Within r²SCAN ΔSCF on r²SCAN+rVV10 geometries, a surface Mo atom (bonded to 10 Mo, and to 3 C of the adsorbate; 0.1 Å above the adsorbate-free surface's top heavy atom) beside intact adsorbed acetylacetone (enol) on bare Mo(110) (coverage 0.89 per nm²) (remark: its lab check passed, but had no case like this) is found to have a core-level Mo 3d5/2 binding energy (from the Fermi level, calibrated to one measured line) of 227.81 eV, a core-level Mo 3d5/2 binding-energy shift (relative to the substrate's own line) of -0.09 eV, an initial-state part of the Mo 3d5/2 shift (relative to the substrate's own line) of -0.01 eV and a final-state (screening) part of the Mo 3d5/2 shift (relative to the substrate's own line) of -0.08 eV.
Within r²SCAN ΔSCF on r²SCAN+rVV10 geometries, a Mo atom (bonded to O and 4 Cl) of gaseous tetrachlorooxomolybdenum (MoOCl4) (isolated molecule) (remark: its lab check passed, but lacked some of these elements; its calibration, in a metal, may not carry over; functionals disagree widely; less sure for a transition metal in a compound) is found to have a core-level Mo 3d5/2 binding energy (from the vacuum level, calibrated to one measured line) of 240.08 eV.
Within PBEsol ΔSCF on r²SCAN+rVV10 geometries, a Mo atom (in ClMoO2; bonded to 2 O and Cl, and to Al of the surface) of the adsorbed product of the step MoO2Cl2 → MoO2Cl* + Cl* on pristine Al(111) (coverage 0.91 per nm²) (remark: its lab check passed, but had no case like this; not fully relaxed in its magnetic state; its calibration, in a metal, may not carry over; the product may have lower forms; less sure for a transition metal in a compound) is found to have a core-level Mo 3d5/2 binding energy (from the Fermi level, calibrated to one measured line) of 228.73 eV.
Within HSE06 ΔSCF on r²SCAN+rVV10 geometries, a Mo atom (in ClMoO2; bonded to 2 O and Cl, and to 2 O of the surface) of the adsorbed product of the step MoO2Cl2 → MoO2Cl* + Cl* on clean m-ZrO2(-111) (coverage 0.75 per nm²) (remark: its lab check passed, but had no case like this; its calibration, in a metal, may not carry over; the product may have lower forms; less sure, as electrons probably drifted into a level that the hole pulls down; functionals disagree widely; less sure for a transition metal in a compound) is found to have a core-level Mo 3d5/2 binding energy (from the vacuum level of the adsorbate-free surface, calibrated to one measured line) of 238.87 eV.
A Mo atom (bonded to 6 C, and to Ni of the surface) of intact adsorbed Mo(CO)6 on bare NiSi(010), in the setting Pnma, whose b is the shortest axis (coverage 0.89 per nm²) was studied in r²SCAN ΔSCF on r²SCAN+rVV10 geometries (remark: its lab check passed, but had no case like this; the thin slab distorts; the surface is metastable, as it has a lower form; its calibration, in a metal, may not carry over; at best metastable, as a reacted form is lower; a bond of the surface opens; less sure for a transition metal in a compound), where its core-level Mo 3d5/2 binding energy (from the Fermi level, calibrated to one measured line) equals 228.10 eV.
Within r²SCAN ΔSCF on r²SCAN+rVV10 geometries, a Mo atom (bonded to 6 F, and to O of the surface) of intact adsorbed MoF6 on Ru(0001) slab with an ordered (2×2) overlayer of O adatoms in threefold hcp positions (¼ monolayer) (coverage 0.99 per nm²) (remark: its lab check passed, but had no case like this; partly dissociated, with a bond stretched by over 18%; its calibration, in a metal, may not carry over; less sure for a transition metal in a compound) is found to have a core-level Mo 3d5/2 binding energy (from the Fermi level, calibrated to one measured line) of 230.82 eV.
A Mo atom (in MoO2; bonded to 2 O, and to 3 W of the surface) of the adsorbed product of the step MoO2Cl* → MoO2* + Cl* (earlier: MoO2Cl2 dissociates at its bond to Cl) on bare W(110) (coverage 0.88 per nm²) was studied in PBEsol ΔSCF on r²SCAN+rVV10 geometries (remark: its lab check passed, but had no case like this; its calibration, in a metal, may not carry over; the product may have lower forms; less sure for a transition metal in a compound), where its core-level Mo 3d5/2 binding energy (from the Fermi level, calibrated to one measured line) equals 227.34 eV.
A Mo atom (in MoO2; bonded to 2 O, and to 2 Ir of the surface) of the adsorbed product of the step MoO2Cl* → MoO2* + Cl* (earlier: MoO2Cl2 dissociates at its bond to Cl) on bare Ir(111) (coverage 0.98 per nm²) was studied in RPBE ΔSCF on r²SCAN+rVV10 geometries (remark: its lab check passed, but had no case like this; its calibration, in a metal, may not carry over; the product may have lower forms; less sure for a transition metal in a compound), where its core-level Mo 3d5/2 binding energy (from the Fermi level, calibrated to one measured line) equals 228.85 eV.
A Mo atom (in Cl2MoO; bonded to O and 2 Cl, and to 2 Co of the surface) of reacted MoOCl4 (split into Cl2MoO (on Co) and 2 × Cl (on Co)) on pristine Co(0001) (coverage 1.19 per nm²) was studied in RPBE ΔSCF on r²SCAN+rVV10 geometries (remark: its lab check passed, but had no case like this; its calibration, in a metal, may not carry over; other products may be lower; about the mean of a spin-split line; less sure for a transition metal in a compound), where its core-level Mo 3d5/2 binding energy (from the Fermi level, calibrated to one measured line) equals 228.81 eV.
The mean line of the regular Mo atoms inside the electrode in a stack of a-Al2O3 with Mo(110) top and bottom electrodes was studied in LAK ΔSCF on r²SCAN geometries (remark: one small model of the interface; the stack has a lower, rebuilt form), where its core-level Mo 3d5/2 binding energy (from the Fermi level, calibrated to one measured line) equals 228.12 eV.
Within r²SCAN ΔSCF on r²SCAN+rVV10 geometries, a Mo atom (in C6H16MoN3; bonded to 3 N, and to O of the surface) of the adsorbed product of the step O-Mo(NtBu)2(NMe2)* → O-Mo(NtBu)(NMe2)(NH)* + Me2C=CH2 (earlier: Mo(NtBu)2(NMe2)2 binds at O-H and loses NMe2 as HNMe2) on α-cristobalite SiO2(101) with 4.9 Q³ silanols/nm² (coverage 0.61 per nm²) (remark: its lab check passed, but had no case like this; its calibration, in a metal, may not carry over; the product may have lower forms; less sure for a transition metal in a compound) is found to have a core-level Mo 3d5/2 binding energy (from the vacuum level of the adsorbate-free surface, calibrated to one measured line) of 236.56 eV.